Calculated properties

Within r²SCAN+rVV10, a surface Ge atom (bonded to H and 3 Si; 0.4 Å below the adsorbate-free surface's top heavy atom) beside reacted HBr (split into Br (on Si) and H (on Ge)) on clean p(2×2)-reconstructed Si₀.₅Ge₀.₅(100) surface with asymmetric dimers (at a coverage of 0.82/nm²) (remark: one random arrangement of the alloy; other products may be lower) is found to have a Ge–H bond length of 1.53 Å, a distance from Ge to its nearest bonded Si neighbour of 2.41 Å and a longest Ge–Si bond length of 2.45 Å.